According to DFT-PBEsol, NiPt2Fe3Mn2 [Pmm2, orthorhombic] (P = 9 GPa) (remark: not the ground state; doubtful: it relaxed to a cell whose proportions differ from the given one's by over 8%) has a magnetization M of 0.8 μB per atom. At the MVS level, FeSc2CaO6 [R-3, rhombohedral] shows a magnetization M of 0.4 μB per atom. At the HSE06+D3(BJ) level, CuS2C2O6F6 [P-1, triclinic] (under uniaxial strain of -1.5% in the [010] direction) shows a magnetization M of 0.1 μB per atom. According to OFR2, cubic barium plutonate has a magnetization M of 0.8 μB per atom. At the PBEsol+SOC level, CoZrHfSi2 [I-4m2, tetragonal] shows a magnetization M of 0.2 μB per atom. According to DFT-r2SCAN, AuCeOS [Cmme, orthorhombic] (sheared by +3.6% between the [010] and [001] axes) has a magnetization M of 0.2 μB per atom. At the DFT-PBEsol level, MnTaMoIr [F-43m] shows a magnetization M of 0.7 μB per atom. According to mBEEF, RuFeLaBaO6 [I-4, tetragonal] has a magnetization M of 0.7 μB per atom. At the DFT-r2SCAN level, Hg3Mn4S3Te4 [R3m] (on the lattice of Hg3Zn4S3Te4) shows a magnetization M of 1.4 μB per atom. At the DFT-PBEsol level, alpha-VSr2O4 [I4/mmm, tetragonal] (+0.75% (001) biaxial strain) shows a magnetization M of 0.1 μB per atom. At the r2SCAN+rVV10 level, cubic Laves phase Co2Ta shows a magnetization M of 1.0 μB per atom. According to WC, MoGa2SbO8 [Cmmm] (remark: not the ground state) has a magnetization M of 0.1 μB per atom. According to optPBE-vdW, ZnAuPtNi [P4/mmm, tetragonal] (moments aligned ferromagnetically) has a magnetization M of 0.1 μB per atom. According to DFT-PBEsol, Ag10Mn [C2/m, monoclinic] (fixed MnPd10 cell) has a magnetization M of 0.4 μB per atom. At the WC level, FeRh5 [P4/mmm, tetragonal] (remark: not the ground state) shows a magnetization M of 0.4 μB per atom. At the DFT-PBEsol level, NiFe3 [Immm, orthorhombic] shows a magnetization M of 2.1 μB per atom. At the DFT-r2SCAN level, PdCoLa4N4 [Cmmm, orthorhombic] shows a magnetization M of 0.2 μB per atom. According to DFT-PBEsol, VCaF5 [Immm, orthorhombic] (remark: not the ground state; doubtful: it relaxed to a cell whose proportions differ from the given one's by over 8%) has a magnetization M of 0.0 μB per atom. According to DFT-r2SCAN, NiTiY2Si2 [P-4m2, tetragonal] has a magnetization M of 0.3 μB per atom. According to DFT-PBEsol, InMo3O9 [P6mm, hexagonal] (under uniaxial strain of +1.2% in the [0001] direction) has a magnetization M of 0.1 μB per atom. At the DFT-PBEsol level, Al8Fe4Hf [I4/mmm, tetragonal] (P = 10 GPa) shows a magnetization M of 0.3 μB per atom. According to DFT-PBEsol, hexagonal Laves phase Mn2Co3Ge [P63/mmc] (-1% biaxial strain in the (11-20) plane) has a magnetization M of 1.6 μB per atom. At the LAK level, Ca2RhZnO6 [C2/m] (at 10 GPa) shows a magnetization M of 0.3 μB per atom. According to DFT-PBEsol, FePdCl4 [I-4, tetragonal] (parallel spin alignment) has a magnetization M of 0.7 μB per atom.